First-principles data

polar o-Hf0.5Zr0.5O2 with 6.25% of the cations replaced by Er and 1.56% of the O sites left vacant as compensation, polar-phase (001) in-plane lattice, ε_∥ = 0%, this phase in its lowest-energy epitaxial orientation, single quasirandom Hf15Zr15Er2O63 supercell / r²SCAN (remark: not checked against measurements) / energy relative to the polar Pca21 film 0.0 meV per formula unit
polar o-HfO2 with 6.25% of the cations replaced by Y and 1.56% of the O sites left vacant as compensation, polar-phase (111) in-plane lattice, ε_∥ = -1%, this phase in its lowest-energy epitaxial orientation, single quasirandom Hf30Y2O63 supercell / r²SCAN (remark: not checked against measurements) / energy relative to the polar Pca21 film -0.1 meV per formula unit
Mg-doped m-Hf0.5Zr0.5O2 (P21/c), 6.25 cat% Mg, with 3.12% compensating O vacancies, polar-phase (001) in-plane lattice, ε_∥ = -2%, this phase in its lowest-energy epitaxial orientation, single quasirandom Hf15Zr15Mg2O62 supercell / GGA-PBEsol (remark: not checked against measurements) / energy relative to the polar Pca21 film -42.9 meV per formula unit
orthorhombic antipolar ZrO2 (space group No. 61, Pbca) containing beryllium on 3.12% of its cation sites and charge-balancing oxygen vacancies on 1.56% of its O sites, polar-phase (111) in-plane lattice, ε_∥ = +2%, this phase in its lowest-energy epitaxial orientation, single quasirandom Zr31BeO63 supercell / r²SCAN (remark: not checked against measurements) / energy relative to the polar Pca21 film 21.3 meV per formula unit
polar orthorhombic (Pca21) ZrO2 with La on 6.25% of the cation sites and compensating vacancies on 1.56% of the O sites, clamped to the polar phase's (001) plane at +2% biaxial strain, in its own lowest orientation, one quasi-random Zr30La2O63 cell / r2SCAN+rVV10 (remark: not checked against measurements) / energy relative to the polar Pca21 film -14.1 meV per formula unit
HfO2 + 12.5 at.% Ce (cation basis), orthorhombic Pbca, antipolar, polar-phase (111) in-plane lattice, ε_∥ = 0%, this phase in its lowest-energy epitaxial orientation, single quasirandom Hf28Ce4O64 supercell / GGA-PBEsol (remark: not checked against measurements) / energy relative to the polar Pca21 film -5.5 meV per formula unit
orthorhombic antipolar HfO2 (space group No. 61, Pbca) containing calcium on 6.25% of its cation sites and charge-balancing oxygen vacancies on 3.12% of its O sites, polar-phase (111) in-plane lattice, ε_∥ = -2%, this phase in its lowest-energy epitaxial orientation, single quasirandom Hf30Ca2O62 supercell / r2SCAN+rVV10 (remark: not checked against measurements) / energy relative to the polar Pca21 film -27.1 meV per formula unit
polar orthorhombic (Pca21) Hf0.5Zr0.5O2 with Y on 6.25% of the cation sites and Ta on 6.25% of the cation sites, clamped to the polar phase's (001) plane at -2% biaxial strain, in its own lowest orientation, one quasi-random Hf14Zr14Y2Ta2O64 cell / r2SCAN+rVV10 (remark: not checked against measurements) / energy relative to the polar Pca21 film -23.3 meV per formula unit